We ran PBE0-D3(BJ)//ωB97X-D3(BJ) on the gas-phase dissociative ionization e⁻ + MeCN → CH2CN⁺ + H + 2 e⁻ (parent molecule: acetonitrile) and found that its thermochemical onset at 0 K is 14.29 eV.